Ba$_2$CaSnSe$_4$ (barium calcium tin selenide) in P2/m, bismuth substitutional on tin, 1 in 4 by sX-LDA => calculated maximum bandgap in the neighbourhood of the Fermi energy 1.237 eV, calculated energy of the lowest unoccupied state relative to the highest occupied state 0.222 eV, total spin magnetic moment of the cell 1 μ_B, largest on-site spin moment 0.313 μ_B